{"formula": "Lu3InO6", "sg": "Ia-3", "case": "wavelength: 193, thickness: 1200, diameter: 40, bias: 3, gap: HSE06, bands: semilocal", "xc": "a photodiode's simulation (drift-diffusion, with HSE06's gap and AMSET on r2SCAN's bands)", "photodiode 3 dB bandwidth [GHz]": 16.96, "QE at 193 nm [%]": 100, "bandwidth-efficiency product (BEP) [GHz]": 16.96, "saturation current density J_sat [A/cm²]": 2029.9}
{"formula": "HgZn2Te3", "sg": "Cmc21", "xc": "a photodiode's simulation (drift-diffusion, with HSE06's gap and AMSET on r2SCAN's bands)", "photodiode 3 dB bandwidth [GHz]": 16.47, "bandwidth-efficiency product (BEP) [GHz]": 16.47, "saturation current density J_sat [A/cm²]": 1473.2, "QE at 670 nm [%]": 100}
{"formula": "Y2CS", "sg": "P63/mmc", "case": "wavelength: 850, thickness: 600, diameter: 5, bias: 1.2, gap: HSE06, bands: hse06, electron mobility: 120", "xc": "a photodiode's simulation (drift-diffusion from r2SCAN and HSE06, with an input set by hand)", "remark": "with an input set by hand", "photodiode 3 dB bandwidth [GHz]": 21.07, "QE at 850 nm [%]": 100, "bandwidth-efficiency product (BEP) [GHz]": 21.05, "saturation current density J_sat [A/cm²]": 8158.0}
{"formula": "MgSn2O5", "sg": "Cmcm", "case": "wavelength: 266, thickness: 1000, diameter: 30, bias: 2, gap: HSE06, bands: semilocal", "xc": "a photodiode's simulation (drift-diffusion, with HSE06's gap and AMSET on r2SCAN's bands)", "photodiode 3 dB bandwidth [GHz]": 19.62, "QE at 266 nm [%]": 100, "bandwidth-efficiency product (BEP) [GHz]": 19.56, "saturation current density J_sat [A/cm²]": 2536.2}
{"formula": "BaSn2O5", "sg": "Pbam", "case": "wavelength: 266, thickness: 1000, diameter: 30, bias: 2, gap: HSE06, bands: semilocal", "xc": "a photodiode's simulation (drift-diffusion, with HSE06's gap and AMSET on r2SCAN's bands)", "photodiode 3 dB bandwidth [GHz]": 17.56, "QE at 266 nm [%]": 100, "bandwidth-efficiency product (BEP) [GHz]": 17.56, "saturation current density J_sat [A/cm²]": 1902.3}
{"formula": "MgCdGe2As4", "sg": "I-4", "case": "wavelength: 670, thickness: 2500, diameter: 30, bias: 5, gap: HSE06, bands: semilocal", "xc": "a photodiode's simulation (drift-diffusion, with HSE06's gap and AMSET on r2SCAN's bands)", "photodiode 3 dB bandwidth [GHz]": 32.03, "QE at 670 nm [%]": 100, "bandwidth-efficiency product (BEP) [GHz]": 32.03, "saturation current density J_sat [A/cm²]": 3273.4}
{"formula": "CdGaAsS", "sg": "Pmn21", "case": "wavelength: 530, thickness: 600, diameter: 10, bias: 0.5, gap: HSE06, bands: semilocal, shift: -0.17", "xc": "a photodiode's simulation (drift-diffusion from r2SCAN+rVV10 and HSE06, with an input set by hand)", "remark": "with an input set by hand", "photodiode 3 dB bandwidth [GHz]": 75.63, "QE at 530 nm [%]": 96, "bandwidth-efficiency product (BEP) [GHz]": 72.89, "saturation current density J_sat [A/cm²]": 10009.0}
{"formula": "KSiB3", "sg": "R-3m", "case": "wavelength: 378, thickness: 2000, diameter: 50, bias: 3, gap: HSE06, bands: semilocal", "xc": "a photodiode's simulation (drift-diffusion, with HSE06's gap and AMSET on r2SCAN's bands)", "photodiode 3 dB bandwidth [GHz]": 10.31, "QE at 378 nm [%]": 93, "bandwidth-efficiency product (BEP) [GHz]": 9.60, "saturation current density J_sat [A/cm²]": 975.9}
{"formula": "CoAuO2", "sg": "R-3m", "case": "wavelength: 500, thickness: 600, diameter: 10, bias: 0.5, gap: HSE06, bands: semilocal", "xc": "a photodiode's simulation (drift-diffusion, with HSE06's gap and AMSET on r2SCAN+U's bands)", "photodiode 3 dB bandwidth [GHz]": 38.08, "QE at 500 nm [%]": 100, "bandwidth-efficiency product (BEP) [GHz]": 38.08, "saturation current density J_sat [A/cm²]": 3226.4}
{"formula": "orthorhombic BiSbSe3", "sg": "Pnma", "xc": "a photodiode's simulation (drift-diffusion, with HSE06's gap and AMSET on r2SCAN's bands)", "photodiode 3 dB bandwidth [GHz]": 5.08, "bandwidth-efficiency product (BEP) [GHz]": 5.08, "saturation current density J_sat [A/cm²]": 2806.2, "QE at 470 nm [%]": 100}
{"formula": "ZnGa2SiAs4", "sg": "I-42m", "case": "wavelength: 681, thickness: 600, diameter: 5, bias: 1.2, gap: HSE06, bands: hse06", "xc": "a photodiode's simulation (drift-diffusion, with HSE06's gap and carriers and r2SCAN's spectrum)", "photodiode 3 dB bandwidth [GHz]": 79.68, "QE at 681 nm [%]": 67, "bandwidth-efficiency product (BEP) [GHz]": 53.74, "saturation current density J_sat [A/cm²]": 39518.7}
{"formula": "GaSbS4", "sg": "I-4", "case": "wavelength: 355, thickness: 2000, diameter: 80, bias: 5, gap: HSE06, bands: semilocal", "xc": "a photodiode's simulation (drift-diffusion, with HSE06's gap and AMSET on r2SCAN's bands)", "photodiode 3 dB bandwidth [GHz]": 1.27, "QE at 355 nm [%]": 100, "bandwidth-efficiency product (BEP) [GHz]": 1.27, "saturation current density J_sat [A/cm²]": 76.6}
{"formula": "KBO2", "sg": "R-3c", "case": "wavelength: 200, thickness: 1200, diameter: 40, bias: 3, gap: HSE06, bands: semilocal", "xc": "a photodiode's simulation (drift-diffusion, with HSE06's gap and AMSET on r2SCAN's bands)", "photodiode 3 dB bandwidth [GHz]": 0.30, "QE at 200 nm [%]": 1, "bandwidth-efficiency product (BEP) [GHz]": 0.00, "saturation current density J_sat [A/cm²]": 70.4}
{"formula": "Sr3Ca6Sn2GeS12", "sg": "P3m1", "xc": "a photodiode's simulation (drift-diffusion, with HSE06's gap and AMSET on r2SCAN's bands)", "photodiode 3 dB bandwidth [GHz]": 32.43, "bandwidth-efficiency product (BEP) [GHz]": 32.33, "saturation current density J_sat [A/cm²]": 4226.1, "QE at 580 nm [%]": 100}
{"formula": "baddeleyite-type HfO2", "case": "wavelength: 213, thickness: 1200, diameter: 40, bias: 3, gap: HSE06, bands: semilocal", "xc": "a photodiode's simulation (drift-diffusion, with HSE06's gap and AMSET on r2SCAN's bands)", "photodiode 3 dB bandwidth [GHz]": 4.52, "QE at 213 nm [%]": 88, "bandwidth-efficiency product (BEP) [GHz]": 3.98, "saturation current density J_sat [A/cm²]": 2082.9}
{"formula": "CuBe2InSe4", "sg": "I-42m", "case": "wavelength: 429, thickness: 400, diameter: 20, bias: 0.8, gap: HSE06, bands: semilocal", "xc": "a photodiode's simulation (drift-diffusion, with HSE06's gap and AMSET on r2SCAN's bands)", "photodiode 3 dB bandwidth [GHz]": 36.09, "QE at 429 nm [%]": 95, "bandwidth-efficiency product (BEP) [GHz]": 34.37, "saturation current density J_sat [A/cm²]": 8226.9}
{"formula": "ordered Ba0.8Sr0.2O", "sg": "I4/m", "case": "wavelength: 248, thickness: 2000, diameter: 80, bias: 5, gap: HSE06, bands: semilocal", "xc": "a photodiode's simulation (drift-diffusion, with HSE06's gap and AMSET on r2SCAN's bands)", "photodiode 3 dB bandwidth [GHz]": 1.66, "QE at 248 nm [%]": 100, "bandwidth-efficiency product (BEP) [GHz]": 1.66, "saturation current density J_sat [A/cm²]": 546.0}
{"formula": "KZnInAs2", "sg": "Pnma", "case": "wavelength: 850, thickness: 1500, diameter: 30, bias: 3, gap: HSE06, bands: hse06", "xc": "a photodiode's simulation (drift-diffusion, with HSE06's gap and carriers and r2SCAN's spectrum)", "photodiode 3 dB bandwidth [GHz]": 23.35, "QE at 850 nm [%]": 99, "bandwidth-efficiency product (BEP) [GHz]": 23.22, "saturation current density J_sat [A/cm²]": 2901.2}
{"formula": "HgAsP", "sg": "R3m", "xc": "a photodiode's simulation (drift-diffusion, with HSE06's gap and carriers and r2SCAN+rVV10's spectrum)", "remark": "for evenly absorbed light, since the calculation absorbs none", "photodiode 3 dB bandwidth [GHz]": 6.99, "saturation current density J_sat [A/cm²]": 1205.8}
{"formula": "ThSb2O7", "sg": "Imma", "case": "wavelength: 248, thickness: 2000, diameter: 80, bias: 5, gap: HSE06, bands: semilocal", "xc": "a photodiode's simulation (drift-diffusion, with HSE06's gap and AMSET on r2SCAN's bands)", "photodiode 3 dB bandwidth [GHz]": 3.09, "QE at 248 nm [%]": 100, "bandwidth-efficiency product (BEP) [GHz]": 3.09, "saturation current density J_sat [A/cm²]": 357.3}
{"formula": "Ca2ScIn2GaO8", "sg": "C2/m", "xc": "a photodiode's simulation (drift-diffusion, with HSE06's gap and AMSET on r2SCAN's bands)", "photodiode 3 dB bandwidth [GHz]": 7.67, "bandwidth-efficiency product (BEP) [GHz]": 7.67, "saturation current density J_sat [A/cm²]": 659.7, "QE at 193 nm [%]": 100}
{"formula": "Y3In3Sb2O14", "sg": "C2/m", "case": "wavelength: 248, thickness: 2000, diameter: 50, bias: 3, gap: HSE06, bands: semilocal", "xc": "a photodiode's simulation (drift-diffusion, with HSE06's gap and AMSET on r2SCAN's bands)", "photodiode 3 dB bandwidth [GHz]": 4.45, "QE at 248 nm [%]": 100, "bandwidth-efficiency product (BEP) [GHz]": 4.45, "saturation current density J_sat [A/cm²]": 527.9}
{"formula": "Zn4Ga5Al3O16", "sg": "R-3m", "case": "wavelength: 213, thickness: 1000, diameter: 30, bias: 2, gap: G0W0, bands: semilocal", "xc": "a photodiode's simulation (drift-diffusion, with G0W0's gap and AMSET on r2SCAN's bands)", "photodiode 3 dB bandwidth [GHz]": 17.76, "QE at 213 nm [%]": 93, "bandwidth-efficiency product (BEP) [GHz]": 16.58, "saturation current density J_sat [A/cm²]": 4857.5}
{"formula": "GaSbSe", "sg": "Pnma", "case": "wavelength: 980, thickness: 1000, diameter: 20, bias: 1, gap: HSE06, bands: hse06", "xc": "a photodiode's simulation (drift-diffusion, with HSE06's gap and carriers and r2SCAN+rVV10's spectrum)", "remark": "for evenly absorbed light, since the calculation absorbs none", "photodiode 3 dB bandwidth [GHz]": 16.84, "saturation current density J_sat [A/cm²]": 2288.1}
{"formula": "MgZn2N2", "sg": "P-3m1", "case": "wavelength: 470, thickness: 500, diameter: 20, bias: 1.2, gap: HSE06, bands: semilocal", "xc": "a photodiode's simulation (drift-diffusion, with HSE06's gap and AMSET on r2SCAN's bands)", "photodiode 3 dB bandwidth [GHz]": 16.13, "QE at 470 nm [%]": 99, "bandwidth-efficiency product (BEP) [GHz]": 16.00, "saturation current density J_sat [A/cm²]": 9254.9}
{"formula": "Cd4SnGe2SiAs8", "sg": "P2", "xc": "a photodiode's simulation (drift-diffusion, with HSE06's gap and carriers and r2SCAN+rVV10's spectrum)", "photodiode 3 dB bandwidth [GHz]": 91.17, "bandwidth-efficiency product (BEP) [GHz]": 87.79, "saturation current density J_sat [A/cm²]": 32167.2, "QE at 850 nm [%]": 96}
{"formula": "GeAs2S", "sg": "Pmn21", "case": "wavelength: 670, thickness: 2500, diameter: 30, bias: 5, gap: HSE06, bands: semilocal", "xc": "a photodiode's simulation (drift-diffusion, with HSE06's gap and AMSET on r2SCAN's bands)", "photodiode 3 dB bandwidth [GHz]": 8.78, "QE at 670 nm [%]": 100, "bandwidth-efficiency product (BEP) [GHz]": 8.78, "saturation current density J_sat [A/cm²]": 776.5}
{"formula": "MgZnGe2As4", "sg": "C2", "xc": "a photodiode's simulation (drift-diffusion, with HSE06's gap and AMSET on r2SCAN's bands)", "photodiode 3 dB bandwidth [GHz]": 34.07, "bandwidth-efficiency product (BEP) [GHz]": 34.07, "saturation current density J_sat [A/cm²]": 3828.4, "QE at 670 nm [%]": 100}
{"formula": "chalcopyrite CdSiSb2", "case": "wavelength: 850, thickness: 800, diameter: 10, bias: 2.8, gap: HSE06, bands: hse06", "xc": "a photodiode's simulation (drift-diffusion, with HSE06's gap and carriers and r2SCAN+rVV10's spectrum)", "photodiode 3 dB bandwidth [GHz]": 84.28, "QE at 850 nm [%]": 92, "bandwidth-efficiency product (BEP) [GHz]": 77.61, "saturation current density J_sat [A/cm²]": 37838.5}
{"formula": "MgSnSb2", "sg": "I-42d", "case": "wavelength: 850, thickness: 1000, diameter: 20, bias: 1, gap: HSE06, bands: hse06", "xc": "a photodiode's simulation (drift-diffusion, with HSE06's gap and carriers and r2SCAN's spectrum)", "photodiode 3 dB bandwidth [GHz]": 46.12, "QE at 850 nm [%]": 100, "bandwidth-efficiency product (BEP) [GHz]": 45.97, "saturation current density J_sat [A/cm²]": 3644.2}
{"formula": "HgAl2SiSb4", "sg": "I-4", "case": "wavelength: 940, thickness: 600, diameter: 5, bias: 1.2, gap: HSE06, bands: hse06", "xc": "a photodiode's simulation (drift-diffusion, with HSE06's gap and carriers and r2SCAN's spectrum)", "photodiode 3 dB bandwidth [GHz]": 56.77, "QE at 940 nm [%]": 96, "bandwidth-efficiency product (BEP) [GHz]": 54.65, "saturation current density J_sat [A/cm²]": 15842.2}
{"formula": "InGaSe3", "sg": "Cm", "case": "wavelength: 850, thickness: 800, diameter: 10, bias: 2.8, gap: HSE06, bands: hse06", "xc": "a photodiode's simulation (drift-diffusion, with HSE06's gap and carriers and r2SCAN+rVV10's spectrum)", "photodiode 3 dB bandwidth [GHz]": 6.81, "QE at 850 nm [%]": 41, "bandwidth-efficiency product (BEP) [GHz]": 2.76, "saturation current density J_sat [A/cm²]": 2509.4}